DFT results

a shorted capacitor of polar (Pca21) ZrO2 (001) between Mo(110) electrodes, 8 cation planes thick, bcc Mo strained to fit the film, abrupt single-domain model, polarization counted from cubic fluorite, polarized from bottom to top, with one O moved from the film's outermost layer into the electrode at the bottom interface, one per 80 Å², neutral cell / r2SCAN+rVV10 (remark: not checked against measurements) / d(vacancy–nearest Zr) after relaxation 2.26 angstrom / d(vacancy–nearest O) after relaxation 2.77 angstrom / d(vacancy–nearest Mo) after relaxation 1.92 angstrom / distance from the moved O to the nearest O (after relaxation) 2.54 Å / optimised nearest-neighbour separation of the displaced oxygen from molybdenum 2.02 angstrom
zero-bias MIM junction of FE ZrO2(111) (Pca2_1) with Ru(0001) on both sides, 6 cation planes thick, hcp Ru strained to fit the film, abrupt single-domain model, polarization counted from cubic fluorite, polarized from bottom to top, with one O vacancy just under cation plane 3 from the bottom (by its place in the cubic fluorite), on a site that is threefold in the bulk, one per 46 Å², neutral cell / r2SCAN+rVV10 (remark: not checked against measurements) / d(vacancy–nearest Zr) after relaxation 2.30 angstrom / d(vacancy–nearest O) after relaxation 2.20 angstrom